| formula | case | method | remark | result |
|---|---|---|---|---|
| the gas-phase dissociation AlMeCl2⁺ → AlCl2 + CH3⁺ | - | ωB97M-V//ωB97X-D3(BJ) | not checked against measurements | dissociation energy D_0 3.16 eV |
| clean iridium (111) surface | reaction W(CO)5* → W(CO)4* + CO* (further dissociation; following W(CO)6 → W(CO)5* + CO*; the grafted W is bonded to three Ir of the surface), cell cross-section 1.02 nm² parallel to the surface | RPBE//r²SCAN+rVV10 | not checked against measurements | reaction energy -0.46 eV; reaction energy into the product at the optimal site identified -0.88 eV |